Simulation summary

SiC (carborundum) in P63mc, No. 186, nitrogen substituting for carbon at a (0001) quadruple Shockley-type stacking fault, (4,4) in Zhdanov notation,, 4H polytype, Zhdanov stacking sequence running towards the silicon face, in the +1 charge state by r2SCAN (VASP) (remark: not checked against measurements; uncertain by about 0.01 eV from the potential step across the fault) => segregation energy (on the site nearest the fault plane, negative if bound, from the bulk's hexagonal site, from the side of the polar fault on which the guest's energy is lower) 0.125 eV, segregation energy (on the lowest site near the fault, negative if bound, from the bulk's hexagonal site, from the side of the polar fault on which the guest's energy is lower) 0.091 eV